compound & symmetry & method & net moment [μB per atom] \\
\hline
SrPdMnGe2 & I-4m2 & LDA+SOC & 0.57 \\